Computed values

Compound & Space group & Functional & Result \\
\hline
orthorhombic SrGa2O4 (strontium gallate) & Pnma, No. 62 & r2SCAN & density 6.28 g/cm³; energy above competing phases 101 meV/atom; cohesive energy 5.05 eV/atom \\
monoclinic Li3PH(BH4) & Cm, No. 8 & r2SCAN+rVV10 & density 1.08 g/cm³; cohesive energy 3.07 eV/atom \\
hexagonal titanium niobium nitride Ti2NbN3 & P63/mmc, No. 194 & r2SCAN & density 6.46 g/cm³; energy above competing phases 2 meV/atom; cohesive energy 6.77 eV/atom; states at Fermi level 0.32 per eV per atom \\
YPt3H & Pm-3m & r2SCAN & density 15.66 g/cm³; energy above competing phases 81 meV/atom; cohesive energy 5.47 eV/atom; states at Fermi level 0.122 per eV per atom \\
orthorhombic TiO(SeO4) & Pnma, No. 62 & r2SCAN & density 3.29 g/cm³; energy above competing phases 38 meV/atom; cohesive energy 4.79 eV/atom \\
Li2BrCl & R-3m & r2SCAN+D4 & density 2.92 g/cm³; energy above competing phases 11 meV/atom \\
hexagonal intermetallic Ba5Zn2Al3Pb & P-6m2, No. 187 & r2SCAN & density 5.14 g/cm³; energy above competing phases -11 meV/atom; cohesive energy 2.85 eV/atom; states at Fermi level 0.20 per eV per atom \\
tetragonal osmium rhenium oxide OsReO6 & P4/mmm, No. 123 & PBEsol & density 7.51 g/cm³; states at Fermi level 0.22 per eV per atom \\